{"compound": "monoclinic O2Zr", "space_group": "P21/c", "system": "defect pair of an oxygen vacancy and strontium at the zirconium position, charge 0, on the O site with 3 Zr at 2.05 to 2.16 Å", "method": "r2SCAN", "remark": "such values missed their lab check, which had only other elements", "ΔEB(Zr 3d) w.r.t. perfect bulk (initial-state approx., 1 atom, 2.8 Å from defect center) [eV]": -0.15, "ΔEB(Zr 3d) w.r.t. perfect bulk (initial-state approx., 1 atom, 3.0 Å from defect center) [eV]": 0.20, "ΔEB(Zr 3d) w.r.t. perfect bulk (initial-state approx., 1 atom, 3.9 Å from defect center) [eV]": -0.17}